Relaxed structures from a DFT study of P on Si's site near the interface of SiO2 on Si3N4

They can include metastable forms and reference structures, such as a clean host or a free molecule. Learned potentials proposed many of the starting structures, and made any amorphous part.

A periodic cell (H11N81O75PSi96, net moment 1 μB), relaxed in r2SCAN:
264
Lattice="11.3 0 0 0 11.3 0 0.0291 0.0511 25.4063" pbc="T T T"
O 8.462 8.883 0.04
N 1.822 6.445 0.236
O 6.339 10.192 0.169
O 9.001 5.912 0.338
Si 6.914 8.677 0.294
Si 3.219 9.762 0.306
N 10.743 7.862 0.409
O 10.542 10.608 0.355
Si 9.589 2.204 0.683
O 5.021 6.014 0.83
N 4.227 8.46 0.878
N 1.692 9.246 0.863
Si 1.096 1.92 1.013
O 11.04 2.867 0.96
Si 6.12 4.853 1.061
N 3.765 11.183 1.082
Si 3.459 3.887 1.185
O 2.528 2.574 1.341
N 8.29 3.088 1.28
Si 5.501 10.954 1.284
Si 10.015 6.619 1.382
N 6.237 1.096 1.587
N 5.056 3.554 1.627
N 9.225 0.838 1.856
N 11.222 5.5 1.944
Si 1.539 6.125 1.906
N 6.657 8.03 1.883
Si 10.61 11.118 1.925
Si 7.745 1.605 2.09
N 0.691 0.859 2.257
N 2.712 4.946 2.276
N 7.116 5.303 2.412
Si 5.066 8.491 2.427
Si 1.316 9.182 2.558
Si 5.478 2.219 2.67
Si 8.034 3.908 2.778
N 5.218 10.138 2.83
N 9.171 7.095 2.889
H 10.28 9.018 2.94
N 10.988 9.742 2.864
Si 3.74 11.058 2.871
Si 7.41 6.939 2.958
N 1.503 7.525 3.029
N 7.03 2.595 3.397
Si 10.999 4.598 3.4
H 3.601 7.007 3.487
N 2.388 10.181 3.499
N 4.249 1.335 3.575
N 0.916 3.415 3.691
N 9.505 3.838 3.7
N 4.423 7.542 3.717
Si 0.718 1.692 3.841
Si 2.416 4.245 3.813
H 9.72 1.83 4.069
N 10.471 1.285 4.459
Si 9.679 6.696 4.526
N 11.186 5.972 4.601
N 6.848 7.367 4.595
N 2.456 5.673 4.691
Si 1.361 6.904 4.692
N 1.96 1.133 4.92
N 3.444 3.527 4.981
Si 3.522 1.867 5.099
N 8.461 5.531 5.107
Si 1.899 10.701 5.091
H 7.396 2.469 5.196
Si 5.263 7.207 5.171
Si 9.051 3.991 5.429
N 0.333 10.39 5.663
Si 10.287 0.29 5.777
N 9.295 7.749 5.849
N 8.071 2.69 5.939
Si 3.318 4.988 5.945
Si 7.811 6.818 5.928
N 4.88 5.658 6.019
N 1.861 7.683 6.188
N 3.084 10.124 6.223
H 10.91 4.923 6.333
N 8.927 10.658 6.266
H 5.564 10.665 6.388
N 10.21 4.246 6.619
N 5.082 8.265 6.568
N 4.189 1.521 6.667
Si 3.365 8.507 6.787
Si 9.31 9.061 6.891
Si 4.295 11.115 6.951
N 10.746 0.832 7.308
N 2.275 5.155 7.349
Si 5.805 5.252 7.43
N 7.023 6.529 7.403
Si 0.37 10.62 7.37
Si 7.481 2.466 7.535
N 6.076 3.524 7.638
Si 1.824 6.78 7.725
N 7.714 9.136 7.747
Si 7.993 10.873 7.746
N 6.809 0.847 7.907
Si 6.345 8.113 7.862
N 10.772 9.271 7.947
N 1.645 0.186 8.139
Si 4.686 2.534 8.077
Si 10.267 3.769 8.223
N 0.601 3.135 8.264
N 3.166 7.67 8.312
Si 0.544 1.472 8.406
N 8.939 2.692 8.492
Si 1.967 4.048 8.618
N 4.23 10.824 8.68
N 4.906 5.524 8.843
N 3.277 3.075 8.87
N 0.584 6.937 8.933
Si 5.674 0.352 9.228
N 8.888 11.148 9.187
Si 0.246 8.591 9.301
Si 4.297 6.998 9.435
Si 2.609 10.945 9.429
N 5.622 8.125 9.467
Si 9.412 1.448 9.588
N 10.226 4.838 9.566
H 5.273 4.966 9.606
N 5.108 1.842 9.699
N 1.705 9.527 9.868
N 11.097 1.251 9.966
H 9.361 4.836 10.087
N 1.709 4.814 10.152
Si 0.245 5.722 10.195
N 6.475 10.629 10.292
Si 3.577 2.28 10.409
N 2.426 0.973 10.661
Si 8.06 11.16 10.677
Si 5.868 9.123 10.845
N 10.906 8.674 10.891
N 8.442 1.564 10.982
N 3.858 6.479 11.027
H 8.792 7.045 11.045
Si 2.923 5.005 11.345
Si 0.657 0.844 11.372
Si 1.179 9.197 11.467
N 3.673 3.462 11.702
N 11.162 6.236 11.832
Si 9.972 7.532 11.772
O 7.041 8.728 11.934
N 4.462 9.164 11.906
N 8.705 10.739 12.236
Si 3.763 7.623 12.313
N 0.957 10.662 12.278
N 2.034 7.993 12.4
Si 9.082 1.154 12.495
N 10.786 1.576 12.59
O 2.224 5.393 12.774
O 5.617 4.729 12.909
Si 1.146 6.594 12.935
Si 7.435 9.926 13.009
N 6.085 11.051 13.032
Si 4.535 3.531 13.244
N 9.622 8.153 13.332
Si 4.607 10.231 13.313
H 10.197 8.967 13.533
O 3.266 11.124 13.528
O 5.411 2.234 13.59
O 8.041 1.617 13.68
N 4.659 7.033 13.744
Si 1.705 10.733 13.806
Si 6.024 5.951 13.894
O 7.466 6.751 13.874
Si 6.504 1.131 13.96
Si 0.119 1.87 14.126
O 1.209 3.054 14.163
O 0.828 6.863 14.516
Si 8.415 7.933 14.53
O 0.912 0.546 14.632
O 3.607 3.745 14.605
O 1.53 9.406 14.678
N 7.566 9.434 14.662
N 4.842 9.521 14.893
O 10.253 2.172 15.179
Si 4.517 7.89 15.242
O 6.23 5.14 15.294
Si 2.251 3.28 15.4
O 6.374 0.518 15.474
Si 1.529 8 15.462
Si 6.266 10.177 15.641
O 3.048 7.592 15.827
O 9.1 7.74 15.978
O 2.443 1.868 16.231
O 5.63 7.36 16.328
O 1.505 4.341 16.428
Si 6.328 5.922 16.703
Si 10.221 1.982 16.778
O 10.516 5.802 16.87
O 0.823 8.237 16.887
O 8.728 1.529 17.13
O 0.083 0.973 17.249
Si 9.289 6.776 17.262
O 6.095 9.954 17.25
Si 1.693 0.906 17.363
Si 0.204 4.635 17.399
O 7.812 6.071 17.355
O 10.525 3.366 17.511
O 1.971 10.585 17.474
O 5.445 5.028 17.679
Si 1.234 9.255 18.1
Si 7.958 1.77 18.522
O 7.278 3.239 18.606
Si 5.793 10.773 18.627
O 6.807 0.696 18.681
O 2.231 1.602 18.726
O 4.662 2.844 18.715
O 9.654 7.508 18.679
O 11.106 9.693 18.742
O 4.346 0.177 18.814
Si 5.835 3.955 18.814
O 0.639 4.972 18.899
O 2.146 8.425 19.178
Si 3.755 1.621 19.273
Si 9.98 8.851 19.555
O 9.046 1.456 19.669
O 8.556 9.584 19.766
O 6.016 9.828 19.931
O 5.926 4.871 20.139
O 3.775 6.503 20.286
Si 0.727 4.996 20.509
Si 2.478 7.479 20.486
O 1.191 6.528 20.805
Si 7.358 9.835 20.846
O 3.665 1.908 20.859
O 1.844 3.89 20.882
Si 4.864 5.612 21.118
O 10.593 8.781 21.072
Si 8.933 0.994 21.215
O 10.624 4.574 21.283
O 7.637 11.325 21.48
O 10.214 0.1 21.617
Si 3.102 3.218 21.636
O 2.86 8.494 21.706
O 4.228 4.334 21.879
O 8.881 2.437 21.967
O 7.257 8.699 21.998
O 5.668 6.575 22.126
Si 10.831 10.002 22.142
O 1.113 10.334 22.349
Si 9.986 3.55 22.406
O 11.222 2.614 22.872
Si 6.793 7.424 22.911
Si 2.181 9.264 22.941
O 2.614 2.623 23.048
O 2.453 5.909 23.163
O 8.077 6.477 23.246
O 10.112 9.522 23.51
O 9.313 4.307 23.678
Si 1.211 2.711 23.791
O 1.22 8.253 23.765
O 3.225 9.853 24.057
Si 8.322 5.364 24.411
O 1.076 4.237 24.487
P 2.201 5.348 24.482
N 6.181 7.835 24.453
H 9.486 1.768 24.718
O 1.22 1.505 24.872
O 6.907 4.785 25.002
O 3.4 4.506 25.062
Si 9.993 9.3 25.1
Si 4.712 7.268 25.175
Si 1.086 8.004 25.331

A periodic cell (H11N81O75PSi96, charge +1), relaxed in HSE06:
264
Lattice="11.3 0 0 0 11.3 0 0.0291 0.0511 25.4063" pbc="T T T"
O 6.288 10.125 0.141
Si 6.862 8.613 0.247
Si 3.215 9.714 0.309
O 10.489 10.569 0.321
O 8.998 5.893 0.356
N 1.793 6.432 0.353
N 10.72 7.842 0.421
Si 9.616 2.259 0.686
O 4.988 5.875 0.783
N 4.166 8.335 0.83
O 11.07 2.954 0.937
N 1.676 9.241 0.877
Si 1.138 2.038 1.074
Si 6.152 4.771 1.078
N 3.771 11.129 1.087
N 8.283 3.098 1.295
Si 5.503 10.9 1.286
Si 3.482 3.84 1.407
Si 9.992 6.606 1.412
N 6.264 1.025 1.619
O 2.551 2.553 1.681
N 5.091 3.494 1.71
N 9.259 0.874 1.807
N 6.609 7.941 1.823
Si 10.612 11.127 1.877
N 11.196 5.5 2.001
Si 1.502 6.128 2.017
Si 7.77 1.592 2.076
N 0.673 0.879 2.204
N 2.704 4.973 2.372
N 7.106 5.272 2.43
Si 5.026 8.406 2.396
Si 1.295 9.191 2.58
Si 5.517 2.135 2.729
Si 8.028 3.885 2.818
N 10.975 9.767 2.84
N 5.197 10.047 2.798
N 9.14 7.105 2.889
H 10.26 9.056 2.949
Si 3.747 11.013 2.889
Si 7.385 6.912 2.961
N 1.467 7.54 3.083
N 7.068 2.535 3.413
Si 10.964 4.61 3.468
H 3.599 6.896 3.492
N 2.375 10.177 3.508
N 4.297 1.26 3.628
N 0.861 3.413 3.735
N 9.481 3.837 3.746
N 4.394 7.478 3.699
Si 0.697 1.678 3.834
Si 2.354 4.231 3.888
H 9.726 1.882 4.116
N 10.452 1.257 4.431
Si 9.643 6.717 4.532
N 11.15 5.994 4.633
N 6.812 7.377 4.574
Si 1.331 6.915 4.749
N 2.398 5.662 4.75
N 1.955 1.13 4.893
N 3.416 3.516 5.005
Si 3.516 1.851 5.114
N 8.421 5.554 5.092
Si 1.886 10.705 5.106
H 7.413 2.45 5.211
Si 5.234 7.196 5.172
Si 9.015 4.026 5.471
N 0.318 10.399 5.665
Si 10.272 0.294 5.777
N 9.256 7.773 5.838
Si 7.776 6.846 5.919
N 8.059 2.708 5.963
Si 3.303 4.985 5.979
N 4.865 5.652 6.018
N 1.846 7.694 6.221
N 3.07 10.131 6.231
N 8.911 10.669 6.268
H 10.806 5.043 6.4
H 5.548 10.657 6.415
N 5.057 8.265 6.556
N 4.174 1.521 6.678
N 10.144 4.329 6.672
Si 3.35 8.516 6.806
Si 9.287 9.076 6.895
Si 4.279 11.119 6.969
N 10.726 0.843 7.305
N 2.276 5.164 7.379
Si 5.79 5.259 7.435
N 6.996 6.545 7.389
Si 0.345 10.629 7.378
Si 7.464 2.478 7.556
N 6.058 3.533 7.646
N 7.687 9.15 7.731
Si 7.971 10.887 7.746
Si 1.825 6.785 7.756
N 6.787 0.86 7.909
Si 6.323 8.125 7.856
N 10.751 9.273 7.944
N 1.625 0.2 8.13
Si 4.672 2.537 8.087
N 0.578 3.152 8.259
Si 10.245 3.79 8.256
N 3.164 7.682 8.327
Si 0.526 1.487 8.404
N 8.924 2.704 8.503
Si 1.949 4.054 8.634
N 4.207 10.834 8.691
N 4.902 5.534 8.848
N 3.259 3.077 8.872
N 0.576 6.942 8.942
Si 5.656 0.36 9.232
N 8.871 11.153 9.179
Si 0.232 8.598 9.299
Si 4.299 7.007 9.443
Si 2.584 10.964 9.426
N 5.617 8.137 9.461
Si 9.404 1.448 9.58
N 10.216 4.85 9.599
H 5.267 4.973 9.607
N 5.087 1.848 9.7
N 1.683 9.543 9.855
N 11.084 1.256 9.959
N 1.704 4.823 10.162
H 9.375 4.815 10.155
Si 0.242 5.733 10.209
N 6.464 10.639 10.287
Si 3.558 2.29 10.411
N 2.401 0.989 10.655
Si 8.048 11.171 10.672
Si 5.869 9.132 10.842
N 10.902 8.677 10.888
N 8.436 1.568 10.972
N 3.861 6.486 11.029
H 8.797 7.035 11.039
Si 2.925 5.016 11.348
Si 0.647 0.85 11.363
Si 1.172 9.205 11.459
N 3.67 3.472 11.7
N 11.167 6.249 11.84
Si 9.97 7.534 11.768
O 7.052 8.74 11.915
N 4.473 9.166 11.905
N 8.708 10.751 12.222
Si 3.765 7.632 12.312
N 0.952 10.671 12.265
N 2.038 8.01 12.391
Si 9.083 1.163 12.482
N 10.788 1.585 12.582
O 2.233 5.414 12.774
O 5.609 4.74 12.919
Si 1.154 6.614 12.931
Si 7.442 9.934 12.993
N 6.093 11.058 13.022
Si 4.537 3.534 13.24
N 9.613 8.166 13.317
Si 4.618 10.238 13.306
H 10.182 8.982 13.514
O 3.271 11.12 13.504
O 5.417 2.24 13.575
O 8.046 1.632 13.663
N 4.659 7.051 13.744
Si 1.711 10.745 13.785
Si 6.514 1.142 13.943
Si 6.015 5.963 13.9
O 7.459 6.756 13.883
Si 0.121 1.88 14.119
O 1.19 3.079 14.177
O 0.843 6.886 14.51
Si 8.413 7.944 14.513
O 0.935 0.568 14.61
O 3.605 3.736 14.596
N 7.573 9.443 14.642
O 1.526 9.427 14.668
N 4.855 9.545 14.889
O 10.26 2.159 15.184
Si 4.525 7.917 15.234
O 6.207 5.161 15.306
Si 2.251 3.293 15.395
Si 1.541 8.025 15.448
O 6.395 0.531 15.457
Si 6.29 10.193 15.618
O 3.058 7.629 15.824
O 9.113 7.768 15.956
O 2.435 1.886 16.233
O 5.641 7.398 16.32
O 1.532 4.369 16.427
Si 6.342 5.97 16.693
Si 10.252 1.992 16.781
O 10.513 5.809 16.826
O 0.834 8.251 16.875
O 8.771 1.536 17.161
Si 9.302 6.795 17.225
O 6.164 9.97 17.234
O 0.103 0.981 17.265
O 7.83 6.099 17.326
Si 1.707 0.912 17.358
Si 0.217 4.668 17.367
O 10.577 3.378 17.507
O 1.978 10.591 17.478
O 5.488 5.117 17.727
Si 1.225 9.271 18.082
O 4.713 2.8 18.413
Si 7.998 1.782 18.544
O 7.309 3.247 18.591
Si 5.852 10.774 18.608
O 6.861 0.697 18.716
O 2.285 1.584 18.719
Si 5.842 3.917 18.726
O 9.661 7.516 18.65
O 11.1 9.705 18.729
O 4.4 0.168 18.765
O 0.622 5.079 18.866
Si 3.844 1.643 19.132
O 2.106 8.432 19.188
Si 9.987 8.845 19.531
O 9.074 1.497 19.711
O 8.576 9.58 19.79
O 6.048 9.845 19.932
O 5.798 4.662 20.159
O 3.859 6.59 20.159
Si 2.522 7.481 20.442
Si 0.744 4.983 20.46
O 3.904 2.099 20.686
O 1.818 3.808 20.754
O 1.337 6.443 20.888
Si 7.379 9.857 20.855
Si 4.862 5.642 21.027
O 10.618 8.738 21.041
Si 8.996 0.986 21.238
O 10.65 4.582 21.254
Si 3.151 3.272 21.484
O 7.688 11.335 21.502
O 10.26 0.056 21.628
O 2.895 8.43 21.721
O 4.009 4.576 21.903
O 9.022 2.402 22.035
O 5.764 6.565 21.979
O 7.258 8.736 22.026
Si 10.843 9.938 22.129
Si 10.044 3.598 22.424
O 1.121 10.236 22.384
O 2.727 2.561 22.859
Si 6.796 7.421 22.861
O 0.031 2.823 23.017
Si 2.199 9.182 22.954
O 8.069 6.507 23.28
O 10.144 9.428 23.494
Si 1.448 2.978 23.689
O 9.318 4.359 23.656
O 1.54 4.753 23.782
O 1.311 8.1 23.795
O 3.615 6.458 24.064
O 3.225 9.795 24.066
Si 8.321 5.375 24.42
N 6.082 7.776 24.39
H 9.531 1.849 24.711
P 2.53 5.527 24.677
O 1.526 1.947 24.918
O 6.918 4.761 25.005
Si 9.95 9.252 25.079
Si 4.724 7.154 25.179
O 3.277 4.309 25.252
O 8.434 8.859 25.35
Si 1.062 7.995 25.375

A periodic cell (H11N81O75PSi96, net moment 1 μB), relaxed in HSE06:
264
Lattice="11.3 0 0 0 11.3 0 0.0291 0.0511 25.4063" pbc="T T T"
O 6.323 10.161 0.151
O 9.006 5.905 0.346
N 1.807 6.453 0.286
Si 6.894 8.645 0.265
Si 3.222 9.734 0.301
O 10.511 10.591 0.345
N 10.736 7.861 0.426
Si 9.609 2.221 0.686
N 4.212 8.402 0.843
O 11.061 2.896 0.936
O 5.04 5.975 0.85
N 1.686 9.253 0.862
Si 1.115 1.952 1.011
Si 6.137 4.814 1.076
N 3.776 11.152 1.08
Si 3.472 3.874 1.209
N 8.295 3.086 1.289
Si 5.508 10.923 1.281
O 2.544 2.567 1.42
Si 10.015 6.609 1.394
N 6.255 1.059 1.599
N 5.069 3.527 1.654
N 9.248 0.855 1.846
Si 1.526 6.112 1.922
N 6.649 7.997 1.855
Si 10.618 11.121 1.906
N 11.209 5.494 1.973
Si 7.76 1.596 2.083
N 0.69 0.868 2.233
N 2.714 4.944 2.285
N 7.124 5.284 2.423
Si 5.054 8.45 2.396
Si 1.311 9.18 2.557
Si 5.493 2.184 2.68
Si 8.039 3.892 2.794
N 5.211 10.092 2.811
N 9.165 7.096 2.889
H 10.28 9.032 2.934
N 10.99 9.753 2.856
Si 3.747 11.032 2.868
Si 7.407 6.924 2.951
N 1.487 7.524 3.039
N 7.046 2.566 3.399
Si 10.994 4.599 3.427
H 3.613 6.945 3.471
N 2.385 10.174 3.499
N 4.271 1.299 3.586
N 0.904 3.409 3.698
N 9.502 3.833 3.723
N 4.415 7.511 3.697
Si 0.716 1.684 3.826
Si 2.406 4.232 3.809
H 9.734 1.858 4.087
N 10.473 1.278 4.448
Si 9.669 6.696 4.523
N 11.177 5.974 4.618
N 6.836 7.364 4.579
N 2.441 5.659 4.689
Si 1.356 6.899 4.691
N 1.962 1.128 4.902
N 3.438 3.518 4.973
Si 3.523 1.856 5.09
N 8.45 5.537 5.101
Si 1.895 10.701 5.088
H 7.407 2.462 5.192
Si 5.253 7.196 5.156
Si 9.041 4.002 5.441
N 0.328 10.398 5.664
Si 10.287 0.294 5.772
N 9.279 7.756 5.838
N 8.065 2.697 5.944
Si 3.312 4.979 5.936
Si 7.798 6.828 5.915
N 4.872 5.653 6.007
N 1.868 7.674 6.185
N 3.073 10.124 6.227
H 10.872 4.964 6.348
N 8.925 10.663 6.262
H 5.553 10.654 6.41
N 5.071 8.26 6.55
N 10.188 4.275 6.636
N 4.182 1.519 6.664
Si 3.361 8.505 6.78
Si 9.301 9.066 6.881
Si 4.281 11.116 6.956
N 10.733 0.833 7.311
N 2.279 5.151 7.344
Si 5.796 5.255 7.419
N 7.008 6.535 7.386
Si 0.358 10.622 7.37
Si 7.474 2.472 7.536
N 6.068 3.527 7.636
Si 1.832 6.775 7.719
N 7.7 9.141 7.724
Si 7.983 10.876 7.735
Si 6.333 8.116 7.841
N 6.799 0.852 7.902
N 10.763 9.268 7.939
N 1.635 0.191 8.129
Si 4.682 2.53 8.07
Si 10.261 3.775 8.231
N 0.594 3.139 8.262
N 3.167 7.673 8.307
Si 0.537 1.476 8.402
N 8.933 2.697 8.491
Si 1.964 4.05 8.611
N 4.216 10.83 8.683
N 4.906 5.527 8.834
N 3.273 3.074 8.863
N 0.59 6.936 8.922
Si 5.665 0.354 9.22
N 8.878 11.144 9.175
Si 0.246 8.588 9.287
Si 4.301 7.001 9.425
Si 2.596 10.954 9.42
N 5.623 8.13 9.451
Si 9.412 1.44 9.567
N 10.228 4.844 9.571
H 5.277 4.97 9.594
N 5.097 1.842 9.691
N 1.696 9.533 9.852
N 11.091 1.248 9.958
N 1.717 4.821 10.143
H 9.377 4.825 10.112
Si 0.253 5.728 10.185
N 6.469 10.633 10.283
Si 3.567 2.282 10.398
N 2.41 0.98 10.651
Si 8.053 11.164 10.665
Si 5.875 9.122 10.83
N 10.91 8.665 10.879
N 8.445 1.56 10.964
N 3.869 6.478 11.018
H 8.803 7.026 11.026
Si 2.931 5.008 11.333
Si 0.653 0.843 11.358
Si 1.179 9.196 11.45
N 3.669 3.461 11.695
N 11.174 6.238 11.823
Si 9.976 7.523 11.757
O 7.056 8.73 11.909
N 4.48 9.151 11.898
N 8.708 10.744 12.221
Si 3.77 7.619 12.304
N 0.954 10.661 12.259
N 2.044 8 12.384
Si 9.085 1.157 12.476
N 10.791 1.577 12.582
O 2.237 5.404 12.761
O 5.599 4.72 12.936
Si 1.158 6.603 12.918
Si 7.444 9.922 12.991
N 6.094 11.044 13.017
Si 4.52 3.516 13.245
N 9.606 8.147 13.31
Si 4.621 10.221 13.297
H 10.18 8.956 13.516
O 3.276 11.105 13.494
O 8.037 1.629 13.649
O 5.402 2.221 13.576
N 4.656 7.037 13.744
Si 1.716 10.734 13.778
Si 6.509 1.13 13.936
Si 6.006 5.945 13.913
O 7.452 6.735 13.889
Si 0.116 1.866 14.124
O 1.16 3.086 14.211
O 0.841 6.877 14.497
Si 8.408 7.925 14.514
O 0.953 0.565 14.602
O 3.586 3.711 14.601
N 7.567 9.428 14.643
O 1.523 9.418 14.66
N 4.851 9.53 14.881
O 10.24 2.107 15.182
Si 4.519 7.904 15.234
O 6.192 5.148 15.324
O 6.395 0.519 15.45
Si 2.233 3.287 15.421
Si 1.534 8.015 15.443
Si 6.278 10.183 15.621
O 3.05 7.618 15.818
O 9.109 7.746 15.955
O 2.409 1.881 16.263
O 5.628 7.383 16.325
O 1.536 4.376 16.453
Si 6.326 5.954 16.715
Si 10.232 1.974 16.784
O 10.511 5.803 16.851
O 0.824 8.246 16.866
O 8.739 1.556 17.159
Si 9.294 6.787 17.24
O 6.112 9.972 17.234
O 0.079 0.958 17.274
O 7.82 6.091 17.334
Si 1.684 0.899 17.388
Si 0.214 4.659 17.394
O 10.576 3.364 17.485
O 1.967 10.579 17.494
O 5.472 5.107 17.752
Si 1.216 9.249 18.092
Si 7.964 1.781 18.547
O 4.663 2.803 18.487
O 7.266 3.242 18.617
Si 5.815 10.772 18.621
O 6.827 0.693 18.691
O 9.65 7.512 18.66
O 11.09 9.688 18.729
O 4.369 0.173 18.817
O 2.245 1.572 18.754
Si 5.801 3.916 18.778
O 0.599 5.04 18.901
Si 3.795 1.641 19.207
O 2.093 8.391 19.179
Si 9.974 8.845 19.548
O 9.044 1.475 19.698
O 8.556 9.573 19.777
O 6.031 9.825 19.924
O 5.757 4.658 20.204
O 3.815 6.552 20.231
Si 0.712 4.971 20.506
Si 2.488 7.47 20.474
O 3.83 2.077 20.764
O 1.803 3.823 20.813
O 1.28 6.45 20.903
Si 7.361 9.835 20.854
Si 4.828 5.62 21.11
O 10.6 8.758 21.055
Si 8.948 0.985 21.236
O 10.619 4.563 21.286
O 7.646 11.321 21.486
O 10.218 0.067 21.619
Si 3.091 3.249 21.596
O 2.859 8.466 21.705
O 8.915 2.413 22.005
O 3.996 4.535 21.985
O 5.762 6.554 22.012
O 7.259 8.71 22.013
Si 10.834 9.968 22.14
Si 10.007 3.543 22.434
O 1.113 10.281 22.358
O 11.25 2.643 22.914
Si 6.803 7.41 22.892
O 2.627 2.544 22.951
Si 2.183 9.22 22.953
O 8.083 6.48 23.263
O 10.133 9.476 23.507
O 9.31 4.311 23.68
Si 1.282 2.801 23.778
O 1.253 8.172 23.772
O 3.692 6.635 24.073
O 3.219 9.828 24.056
O 1.227 4.36 24.324
Si 8.327 5.361 24.422
N 6.143 7.799 24.424
P 2.457 5.534 24.463
H 9.496 1.787 24.722
O 1.304 1.596 24.869
O 6.917 4.772 25.012
O 3.447 4.449 25.084
Si 9.977 9.276 25.097
Si 4.735 7.196 25.185
Si 1.082 7.992 25.356
O 8.466 8.898 25.387
